Calculated properties

| compound | symmetry | system | functional | remark | theoretical energy gap [eV] | experiment |
|---|---|---|---|---|---|---|
| MgRh$_{3}$In$_{2}$ intermetallic | #164 | (10-10) slab, 11.6 Å film | r²SCAN+D3(BJ)-ATM | - | 0.00 | - |
| barium scandium telluride (BaScTe$_{3}$) | #12 | (110) slab, 11.0 Å film | HSE06 | - | 1.82 | - |
| Ca$_{6}$AgGa$_{5}$ intermetallic | #65 | (010) slab, 15.3 Å film | LDA | - | 0.00 | - |
| palladium copper phosphide (Pd$_{7}$CuP$_{2}$) | #139 | (100) slab, 3.9 Å film | LDA | - | 0.00 | - |
| yttrium copper oxide (Y$_{2}$Cu$_{2}$O$_{5}$) | #12 | (010) slab, 7.8 Å film | r²SCAN | doubtful: the gap is so narrow that the bands may be crossed or inverted | 0.12 | - |
| HfTa5Ir10 | P2/m | - | HSE06 | - | 0.00 | - |
| lithium oxide (Li$_{2}$O) | #136 | (001) slab, 13.8 Å film | GW (G₀W₀@r²SCAN) | doubtful | 5.57 | bulk Li2O (Fm-3m): band gap 8.0 eV (single crystal) |
| Rb$_{2}$CuAuCl$_{2}$Br$_{4}$ | #139 | (100) slab, 3.7 Å film | HSE06 | - | 1.48 | - |